* wurtzite GaN in P63mc, Li on Ga's site next to interstitial Li, charge +1, spin 1, about Cs symmetry, nucleus: Ga with 4 N at 1.93 to 1.94 Å, 1.94 Å from the atom with the most spin: DD-PBE0 on HSE06 geometries (remark: the isotropic part lacks core polarization) ⁶⁹Ga isotropic hyperfine coupling -44.1 MHz, b(⁶⁹Ga) (axial hf term, A∥ = a + 2b) 0.81 MHz